With r2SCAN meta-GGA, we obtain for intermetallic Eu$_{2}$Pt$_{2}$In in C2/c, monoclinic a Eu 5d PDOS per atom integrated over occupied states of 1.6, a Eu 5d-band center vs. E$_{F}$ (occupied states) of -2.88 eV, a Eu 4f PDOS per atom integrated over occupied states of 6.8, a Eu 4f-band center vs. E$_{F}$ (occupied states) of -0.34 eV, a Pt 5d PDOS per atom integrated over occupied states of 9.0 and a Pt 5d-band center vs. E$_{F}$ (occupied states) of -3.25 eV.
With r2SCAN+rVV10, we obtain for Ba$_{12}$P$_{2}$Sb$_{5}$ in C2/m, monoclinic a Ba 5p PDOS per atom integrated over occupied states of 6.0, a Ba 5p-band center vs. E$_{F}$ (occupied states) of -14.57 eV, a Sb 5s PDOS per atom integrated over occupied states of 1.8, a Sb 5s-band center vs. E$_{F}$ (occupied states) of -8.82 eV, a Sb 5p PDOS per atom integrated over occupied states of 5.0 and a Sb 5p-band center vs. E$_{F}$ (occupied states) of -2.02 eV.
Calculations on La2ThRe2N6 in No. 139 with r2SCAN meta-GGA yield a La 5d PDOS per atom integrated over occupied states of 1.4, a La 5d-band center vs. E$_{F}$ (occupied states) of -3.36 eV, a La 4f PDOS per atom integrated over occupied states of 0.2, a La 4f-band center vs. E$_{F}$ (occupied states) of -2.27 eV, a Th 6d PDOS per atom integrated over occupied states of 1.8 and a Th 6d-band center vs. E$_{F}$ (occupied states) of -4.44 eV.
Calculations on C$_{13}$H$_{11}$N$_{3}$O$_{2}$ in P$\bar{1}$, triclinic with r2SCAN+rVV10 yield a C 2p PDOS per atom integrated over occupied states of 2.6, an occupied C 2p band center relative to the valence band maximum of -5.34 eV, a H 1s PDOS per atom integrated over occupied states of 0.7, an occupied H 1s band center relative to the valence band maximum of -5.94 eV, an O 2p PDOS per atom integrated over occupied states of 4.4 and an occupied O 2p band center relative to the valence band maximum of -4.28 eV.